DFT results

crystal	case	functional	remark	result
amorphous gallium zinc oxide with an atomic Ga:Zn ratio of 1:1	Ga atom (bonded to 4 O; 3.85 Å from the defect) (the higher in coupling of 2 such) at an O vacancy holding two H (charge +2; as one H on metal and a hydroxyl; the missing O was bonded to 2 Ga and 1 Zn; nearest metals Zn at 1.7 Å, Ga at 1.8 Å, Ga at 3.0 Å, Ga at 3.1 Å and Ga at 3.6 Å)	LAK on r²SCAN geometries	such values missed their lab check; a learned potential made the glass; includes a lasting rearrangement of the glass	C_Q(⁷¹Ga) 10.7 MHz
amorphous In-Ga-Zn-O (In:Ga:Zn = 2:3:1)	In atom (bonded to 6 O; 2.77 Å from the defect) at interstitial H (charge +1; as a hydroxyl; nearest metals Zn at 2.5 Å, In at 2.7 Å, Zn at 2.7 Å, In at 2.8 Å and Ga at 3.1 Å)	HSE06 on r²SCAN geometries	such values missed their lab check, which had only other elements; a learned potential made the glass; includes a lasting rearrangement of the glass	nuclear quadrupole interaction constant C_Q(¹¹⁵In) 198 MHz